Y3C2S (space group P63/mmc), start: r²SCAN by G0W0@r²SCAN → excited-electron lifetime at 2 eV from one-shot GW 5.2 fs, hot-electron inelastic mean free path at 2 eV calculated with G0W0 3.2 nm, hot-hole lifetime at 2 eV (G0W0) 0.8 fs, hot-hole inelastic mean free path λh at 2 eV from one-shot GW 0.1 nm, hot-electron inelastic mean free path at 5 eV calculated with G0W0 1.1 nm
zinc telluride (ZnTe) (space group Cmcm, orthorhombic) by G0W0@r²SCAN → excited-electron lifetime at 2 eV from one-shot GW 7.6 fs, hot-electron inelastic mean free path at 2 eV calculated with G0W0 8.8 nm, hot-electron inelastic mean free path at 5 eV calculated with G0W0 2.5 nm, hot-hole lifetime at 2 eV (G0W0) 4.7 fs, hot-hole inelastic mean free path λh at 2 eV from one-shot GW 3.2 nm
Ga1 Ge1 (space group Cmcm, orthorhombic) by G0W0@r²SCAN → excited-electron lifetime at 2 eV from one-shot GW 13.4 fs, hot-electron inelastic mean free path at 2 eV calculated with G0W0 15.1 nm, hot-electron inelastic mean free path at 5 eV calculated with G0W0 2.8 nm, hot-hole lifetime at 2 eV (G0W0) 8.0 fs, hot-hole inelastic mean free path λh at 2 eV from one-shot GW 7.6 nm
Sb5 Sn1 Te4 (space group I4/mmm, tetragonal), start: r²SCAN by G0W0@r²SCAN → excited-electron lifetime at 2 eV from one-shot GW 7.0 fs, hot-electron inelastic mean free path at 2 eV calculated with G0W0 8.8 nm, hot-hole lifetime at 2 eV (G0W0) 10.4 fs, hot-hole inelastic mean free path λh at 2 eV from one-shot GW 9.2 nm, hot-electron inelastic mean free path at 5 eV calculated with G0W0 2.1 nm
Ag5 Cd1 Si1 (space group P4/mmm, tetragonal), start: r²SCAN by G0W0@r²SCAN → excited-electron lifetime at 2 eV from one-shot GW 13.0 fs, hot-electron inelastic mean free path at 2 eV calculated with G0W0 13.3 nm, hot-hole lifetime at 2 eV (G0W0) 8.9 fs, hot-hole inelastic mean free path λh at 2 eV from one-shot GW 7.3 nm, hot-electron inelastic mean free path at 5 eV calculated with G0W0 3.2 nm
Rh2 Sb1 (space group Pnma, orthorhombic) by G0W0@r²SCAN → excited-electron lifetime at 2 eV from one-shot GW 6.4 fs, hot-electron inelastic mean free path at 2 eV calculated with G0W0 3.0 nm, hot-electron inelastic mean free path at 5 eV calculated with G0W0 1.5 nm, hot-hole lifetime at 2 eV (G0W0) 3.1 fs, hot-hole inelastic mean free path λh at 2 eV from one-shot GW 0.5 nm
HfTiC2 (space group R-3m) by G0W0@r²SCAN → excited-electron lifetime at 2 eV from one-shot GW 18.4 fs, hot-electron inelastic mean free path at 2 eV calculated with G0W0 9.2 nm, hot-electron inelastic mean free path at 5 eV calculated with G0W0 1.6 nm, hot-hole lifetime at 2 eV (G0W0) 15.5 fs, hot-hole inelastic mean free path λh at 2 eV from one-shot GW 8.4 nm
Sb1 Sn2 Te3 (space group P-3m1, trigonal), start: r²SCAN by G0W0@r²SCAN → excited-electron lifetime at 2 eV from one-shot GW 6.8 fs, hot-electron inelastic mean free path at 2 eV calculated with G0W0 7.4 nm, hot-hole lifetime at 2 eV (G0W0) 13.2 fs, hot-hole inelastic mean free path λh at 2 eV from one-shot GW 12.0 nm, hot-electron inelastic mean free path at 5 eV calculated with G0W0 2.0 nm
H1 Sc1 Y1 (space group P63/mmc, hexagonal), start: r²SCAN by G0W0@r²SCAN → excited-electron lifetime at 2 eV from one-shot GW 2.7 fs, hot-electron inelastic mean free path at 2 eV calculated with G0W0 0.5 nm, hot-hole lifetime at 2 eV (G0W0) 1.4 fs, hot-hole inelastic mean free path λh at 2 eV from one-shot GW 0.5 nm, hot-electron inelastic mean free path at 5 eV calculated with G0W0 0.3 nm
As1 Bi1 Sb2 (space group R3m, rhombohedral) by G0W0@r²SCAN → excited-electron lifetime at 2 eV from one-shot GW 14.7 fs, hot-electron inelastic mean free path at 2 eV calculated with G0W0 15.9 nm, hot-electron inelastic mean free path at 5 eV calculated with G0W0 1.7 nm, hot-hole lifetime at 2 eV (G0W0) 21.5 fs, hot-hole inelastic mean free path λh at 2 eV from one-shot GW 18.5 nm
Hf2 Si3 (space group Pmmn, orthorhombic), start: r²SCAN by G0W0@r²SCAN → excited-electron lifetime at 2 eV from one-shot GW 15.9 fs, hot-electron inelastic mean free path at 2 eV calculated with G0W0 7.8 nm, hot-hole lifetime at 2 eV (G0W0) 16.5 fs, hot-hole inelastic mean free path λh at 2 eV from one-shot GW 6.6 nm, hot-electron inelastic mean free path at 5 eV calculated with G0W0 1.3 nm
Bi3 Pb6 Tl1 (space group R-3m, rhombohedral), start: r²SCAN by G0W0@r²SCAN → excited-electron lifetime at 2 eV from one-shot GW 8.7 fs, hot-electron inelastic mean free path at 2 eV calculated with G0W0 7.4 nm, hot-hole lifetime at 2 eV (G0W0) 7.6 fs, hot-hole inelastic mean free path λh at 2 eV from one-shot GW 6.1 nm, hot-electron inelastic mean free path at 5 eV calculated with G0W0 1.4 nm
cubic tungsten carbide by G0W0@r²SCAN → excited-electron lifetime at 2 eV from one-shot GW 3.0 fs, hot-electron inelastic mean free path at 2 eV calculated with G0W0 1.1 nm, hot-electron inelastic mean free path at 5 eV calculated with G0W0 1.8 nm, hot-hole lifetime at 2 eV (G0W0) 9.3 fs, hot-hole inelastic mean free path λh at 2 eV from one-shot GW 7.5 nm
Ir1 Li1 (space group P-6m2, hexagonal), start: r²SCAN by G0W0@r²SCAN → excited-electron lifetime at 2 eV from one-shot GW 6.4 fs, hot-electron inelastic mean free path at 2 eV calculated with G0W0 5.8 nm, hot-hole lifetime at 2 eV (G0W0) 3.0 fs, hot-hole inelastic mean free path λh at 2 eV from one-shot GW 1.7 nm, hot-electron inelastic mean free path at 5 eV calculated with G0W0 2.0 nm
Cu4 Li1 Sn1 (space group F-43m, cubic) by G0W0@r²SCAN → excited-electron lifetime at 2 eV from one-shot GW 19.2 fs, hot-electron inelastic mean free path at 2 eV calculated with G0W0 11.7 nm, hot-electron inelastic mean free path at 5 eV calculated with G0W0 3.1 nm, hot-hole lifetime at 2 eV (G0W0) 8.6 fs, hot-hole inelastic mean free path λh at 2 eV from one-shot GW 1.0 nm
Ag5Zn4Al (space group R-3m), start: r²SCAN by G0W0@r²SCAN → excited-electron lifetime at 2 eV from one-shot GW 24.6 fs, hot-electron inelastic mean free path at 2 eV calculated with G0W0 26.5 nm, hot-hole lifetime at 2 eV (G0W0) 14.3 fs, hot-hole inelastic mean free path λh at 2 eV from one-shot GW 15.9 nm, hot-electron inelastic mean free path at 5 eV calculated with G0W0 4.5 nm
monoclinic Cu6Sn5 by G0W0@r²SCAN → excited-electron lifetime at 2 eV from one-shot GW 13.9 fs, hot-electron inelastic mean free path at 2 eV calculated with G0W0 12.2 nm, hot-electron inelastic mean free path at 5 eV calculated with G0W0 2.4 nm, hot-hole lifetime at 2 eV (G0W0) 15.6 fs, hot-hole inelastic mean free path λh at 2 eV from one-shot GW 7.6 nm
P1 Pb1 (space group Pmma, orthorhombic) by G0W0@r²SCAN → excited-electron lifetime at 2 eV from one-shot GW 13.1 fs, hot-electron inelastic mean free path at 2 eV calculated with G0W0 9.4 nm, hot-electron inelastic mean free path at 5 eV calculated with G0W0 1.6 nm, hot-hole lifetime at 2 eV (G0W0) 9.0 fs, hot-hole inelastic mean free path λh at 2 eV from one-shot GW 5.0 nm
Ni3 Sc1 Zr5 (space group Fmmm, orthorhombic), start: r²SCAN by G0W0@r²SCAN → excited-electron lifetime at 2 eV from one-shot GW 3.7 fs, hot-electron inelastic mean free path at 2 eV calculated with G0W0 0.9 nm, hot-hole lifetime at 2 eV (G0W0) 5.0 fs, hot-hole inelastic mean free path λh at 2 eV from one-shot GW 0.8 nm, hot-electron inelastic mean free path at 5 eV calculated with G0W0 0.2 nm
In1 S2 Ti1 (space group P63/mmc, hexagonal), start: r²SCAN by G0W0@r²SCAN → excited-electron lifetime at 2 eV from one-shot GW 1.9 fs, hot-electron inelastic mean free path at 2 eV calculated with G0W0 0.7 nm, hot-hole lifetime at 2 eV (G0W0) 11.5 fs, hot-hole inelastic mean free path λh at 2 eV from one-shot GW 4.8 nm, hot-electron inelastic mean free path at 5 eV calculated with G0W0 0.7 nm
N2 Y1 Zr1 (space group R-3m, rhombohedral) by G0W0@r²SCAN → excited-electron lifetime at 2 eV from one-shot GW 6.1 fs, hot-electron inelastic mean free path at 2 eV calculated with G0W0 4.4 nm, hot-electron inelastic mean free path at 5 eV calculated with G0W0 1.3 nm, hot-hole lifetime at 2 eV (G0W0) 5.5 fs, hot-hole inelastic mean free path λh at 2 eV from one-shot GW 3.9 nm
Al1 Zn3 (space group R-3m, rhombohedral) by G0W0@r²SCAN → excited-electron lifetime at 2 eV from one-shot GW 14.0 fs, hot-electron inelastic mean free path at 2 eV calculated with G0W0 19.4 nm, hot-electron inelastic mean free path at 5 eV calculated with G0W0 4.5 nm, hot-hole lifetime at 2 eV (G0W0) 13.6 fs, hot-hole inelastic mean free path λh at 2 eV from one-shot GW 15.0 nm
N1 Pd1 Ti3 (space group Pm-3m, cubic) by G0W0@r²SCAN → excited-electron lifetime at 2 eV from one-shot GW 3.5 fs, hot-electron inelastic mean free path at 2 eV calculated with G0W0 0.7 nm, hot-electron inelastic mean free path at 5 eV calculated with G0W0 0.4 nm, hot-hole lifetime at 2 eV (G0W0) 3.3 fs, hot-hole inelastic mean free path λh at 2 eV from one-shot GW 1.5 nm
Sr2IrAl (space group R3m) by G0W0@r²SCAN → excited-electron lifetime at 2 eV from one-shot GW 2.8 fs, hot-electron inelastic mean free path at 2 eV calculated with G0W0 1.1 nm, hot-electron inelastic mean free path at 5 eV calculated with G0W0 0.3 nm, hot-hole lifetime at 2 eV (G0W0) 8.3 fs, hot-hole inelastic mean free path λh at 2 eV from one-shot GW 1.3 nm
Li1 S4 Ti3 (space group P-3m1, trigonal), start: r²SCAN by G0W0@r²SCAN → excited-electron lifetime at 2 eV from one-shot GW 2.0 fs, hot-electron inelastic mean free path at 2 eV calculated with G0W0 0.3 nm, hot-hole lifetime at 2 eV (G0W0) 5.8 fs, hot-hole inelastic mean free path λh at 2 eV from one-shot GW 2.1 nm, hot-electron inelastic mean free path at 5 eV calculated with G0W0 0.7 nm
C1 Hf4 N3 (space group I4/mmm, tetragonal), start: r²SCAN by G0W0@r²SCAN → excited-electron lifetime at 2 eV from one-shot GW 9.7 fs, hot-electron inelastic mean free path at 2 eV calculated with G0W0 9.2 nm, hot-hole lifetime at 2 eV (G0W0) 10.3 fs, hot-hole inelastic mean free path λh at 2 eV from one-shot GW 8.4 nm, hot-electron inelastic mean free path at 5 eV calculated with G0W0 1.3 nm
Cu5 Si3 (space group P63/mcm, hexagonal), start: r²SCAN by G0W0@r²SCAN → excited-electron lifetime at 2 eV from one-shot GW 10.1 fs, hot-electron inelastic mean free path at 2 eV calculated with G0W0 8.4 nm, hot-hole lifetime at 2 eV (G0W0) 13.6 fs, hot-hole inelastic mean free path λh at 2 eV from one-shot GW 4.8 nm, hot-electron inelastic mean free path at 5 eV calculated with G0W0 2.2 nm
aluminum diboride (AlB2) (space group P6/mmm, hexagonal) by G0W0@r²SCAN → excited-electron lifetime at 2 eV from one-shot GW 18.2 fs, hot-electron inelastic mean free path at 2 eV calculated with G0W0 24.7 nm, hot-electron inelastic mean free path at 5 eV calculated with G0W0 4.6 nm, hot-hole lifetime at 2 eV (G0W0) 25.7 fs, hot-hole inelastic mean free path λh at 2 eV from one-shot GW 30.1 nm
Hf2Te3 (space group R3m), start: r²SCAN by G0W0@r²SCAN → excited-electron lifetime at 2 eV from one-shot GW 3.3 fs, hot-electron inelastic mean free path at 2 eV calculated with G0W0 0.9 nm, hot-hole lifetime at 2 eV (G0W0) 13.5 fs, hot-hole inelastic mean free path λh at 2 eV from one-shot GW 5.5 nm, hot-electron inelastic mean free path at 5 eV calculated with G0W0 0.8 nm
Ag4 Mg1 Zn3 (space group Im-3m, cubic) by G0W0@r²SCAN → excited-electron lifetime at 2 eV from one-shot GW 20.9 fs, hot-electron inelastic mean free path at 2 eV calculated with G0W0 19.9 nm, hot-electron inelastic mean free path at 5 eV calculated with G0W0 4.5 nm, hot-hole lifetime at 2 eV (G0W0) 10.5 fs, hot-hole inelastic mean free path λh at 2 eV from one-shot GW 11.5 nm
Si1 Zn4 (space group I4/m, tetragonal) by G0W0@r²SCAN → excited-electron lifetime at 2 eV from one-shot GW 19.0 fs, hot-electron inelastic mean free path at 2 eV calculated with G0W0 24.5 nm, hot-electron inelastic mean free path at 5 eV calculated with G0W0 4.6 nm, hot-hole lifetime at 2 eV (G0W0) 13.9 fs, hot-hole inelastic mean free path λh at 2 eV from one-shot GW 15.4 nm
1T-NbSe2 (space group P-3m1) by G0W0@r²SCAN → excited-electron lifetime at 2 eV from one-shot GW 2.3 fs, hot-electron inelastic mean free path at 2 eV calculated with G0W0 0.7 nm, hot-electron inelastic mean free path at 5 eV calculated with G0W0 0.7 nm, hot-hole lifetime at 2 eV (G0W0) 6.5 fs, hot-hole inelastic mean free path λh at 2 eV from one-shot GW 3.9 nm